Task: estimate the r2SCAN result for Bi migration by the vacancy mechanism in Ni2Al3 in P-3m1 (starting from Bi on Ni's site and a vacancy of Ni, whose lowest pair has Bi moved to Al's site).
Answer: Bi magnetic moment in the lowest-energy configuration 0 Bohr magnetons, ΔV_rel (ground state) 14.5 Å^3, d_min(Bi-Ni) in the lowest-energy configuration 2.75 angstrom and d_min(Bi-Al) in the lowest-energy configuration 2.80 angstrom